Crystal	Space group	Case	Functional	Remark	Result	observed
SnP	No. 160	-	TASK	-	calculated difference between the minimum direct gap and the fundamental gap with the TASK functional 0.45 eV	-
Y6Sc7Te14	No. 148	wavelength: 633, thickness: 10	r2SCAN	-	lowest of the three principal plasma energies 3.22 eV; principal plasma energy ratio ħω_p,mid/ħω_p,max 0.94; reflectance R at λ = 633 nm 14 %; −ε′/ε″ (633 nm) 0.00; perceptual lightness L* 44; redness (a*) 5	-
TlAuS	No. 51	-	r2SCAN	-	bulk modulus B 28 GPa	-
Ba2Sc2SnS6	No. 2	-	r2SCAN	-	ρ_calc 3.95 g/cm3; signed distance to the hull of all other phases (positive above) 60 meV per atom; cohesion energy 4.97 eV atom⁻¹	-
VSbO5	P21/c	-	r2SCAN	-	shear modulus 78 GPa; modulus of elasticity in tension 191 GPa	-
ordered Na0.5Li0.5MoO2	No. 12	-	HSE06	-	formation energy per atom -1.8 eV atom⁻¹	-
BeAl10O16	R3m	temperature: 300, grain: 20	Boltzmann equation in the hybrid HSE06	-	orientationally averaged κph at T = 300 K from the BTE with HSE06 force constants 16.50 W/m·K; lowest directional lattice thermal conductivity at 300 K from the Boltzmann transport equation with HSE06 16.26 W/m·K; κL anisotropy (max/min) at 300 K from the HSE06 phonon BTE 1.04; phonon ⟨Γ/ω⟩ at 300 K (HSE06, BTE) 0.96 %; coherence fraction κC/κL at 300 K (HSE06, BTE) 7.16 %; isotropically averaged κph for 20 nm grains at 300 K at the HSE06 level 6.3 W/m·K	-
monoclinic YNiO3	-	-	r²SCAN+U	-	shear modulus 88 GPa; modulus of elasticity in tension 229 GPa	-
Ag2CuPTeSe3	Pmn21	-	r2SCAN	-	ρ_calc 5.80 g/cm3; signed distance to the hull of all other phases (positive above) 58 meV per atom; cohesion energy 2.96 eV atom⁻¹	-
W4Al3B4	No. 137	-	r²SCAN+rVV10, with independent particles	-	imaginary refractive index k of the film at 193 nm 2.54; index of refraction of the film at 193 nm 2.48; thickness needed to block 193 nm light to OD 3 40 nm	-
Li3Mg2ZnAs3	No. 44	-	r2SCAN	-	r2SCAN electronic dielectric constant 7.83	-
PbGe2O6	No. 150	-	r2SCAN	-	bulk modulus B 202 GPa	-
Sr3Ca2Pt4Zn2P6	No. 164	-	r2SCAN	-	net spin moment 0.0 Bohr magnetons per atom	-
Ta6InSb	No. 200	(2 1 1) face	r2SCAN	-	vacuum work function 4.0 eV	-
Zn4Ga2As3I5	No. 25	-	r2SCAN	-	net spin moment 0.0 Bohr magnetons per atom	-
LiAgAl2Te4	No. 7	-	HSE06	-	calculated smallest direct gap 2.75 eV; calculated band gap including spin-orbit coupling 2.51 eV	-
Ti5BeSb3	P63/mcm	no spin	r²SCAN+rVV10	-	calculated bandgap energy 0.0 eV	-
ScAl(BO3)2	No. 148	temperature: 300, grain: 20	HSE06	-	highest principal lattice thermal conductivity at 300 K from the Peierls–Boltzmann equation with the HSE06 hybrid functional 21.84 W/m·K; isotopically pure mean κL at 300 K (HSE06, BTE) 21.06 W/m·K; HSE06-BTE ratio of four-phonon to total scattering for heat-conducting modes at T = 300 K 3.0 %; mean free path above which phonons carry half of the heat at 300 K (Boltzmann transport, HSE06) 39.7 nm; lattice contribution to the a-axis thermal conductivity at 300 K (HSE06 + BTE) 21.84 W/m·K; κph,b (300 K, HSE06 BTE) 21.84 W/m·K	-
SrLaC4	Imma	-	r2SCAN	-	shear modulus 34 GPa; modulus of elasticity in tension 88 GPa	-
Sr2MgH4F2	I4/mmm	-	r²SCAN, averaged at 300 K, over all directions	-	average hole effective mass 0.95 mₑ	-
Zr2Co2GeTe	No. 160	(01-15) face, NM calculation	r2SCAN	may be polar	E_surf 1.8 J/m2	-
Sr4Ni3O9	No. 150	-	r²SCAN+U	-	formation energy per atom -2.1 eV atom⁻¹	-
ThNi2Si2	P4/nmm	(103) surface, no spin	r2SCAN	-	vacuum work function 4.0 eV	-
ordered Mg0.5Zn0.5SiP2	No. 5	-	r2SCAN	-	electron-phonon coupling strength calculated with r2SCAN at a hole concentration of 0.1 per atom 0.65; r2SCAN logarithmically averaged phonon energy ħω_log at a doping of 0.1 holes per atom 19.7 meV; superconducting Tc from an anisotropic r2SCAN calculation at a hole concentration of 0.1 per atom 6.6 K; r2SCAN superconducting transition temperature at a doping of 0.1 holes per atom 5.8 K	-
Be2B3C2N7	No. 8	(0 4 1) face	r²SCAN+rVV10	-	E_surf 1.1 J/m2	-
BeZn2SnP2Te2	P-4m2	(114) surface	r²SCAN+rVV10	-	E_surf 0.7 J/m2	-
W5O12F2	No. 65	-	r2SCAN	the magnetic order is undecided	net spin moment 0.1 Bohr magnetons per atom	-
BiF3	No. 167	-	r2SCAN	-	formation energy per atom -2.5 eV atom⁻¹	BiF3 (phase not stated): formation enthalpy = -910.8 kJ/mol (298 K)
CaHf3S6	No. 141	-	r²SCAN+rVV10	-	volume 22 Å³/atom	-
Ca2Nb2O7	No. 33	-	r2SCAN	without LO-TO splitting	highest optical phonon frequency at Γ 925 cm^-1	-
Na5Mn2AlF12	No. 2	-	r²SCANh	-	highest magnetic moment on any atom 4.16 μ_B; μ0M 0.00 T; E(lowest non-FM order) − E(FM) -8 meV per magnetic atom	-
NiMnAl2O6	No. 146	-	r²SCAN+U	-	volume 9 Å³/atom	-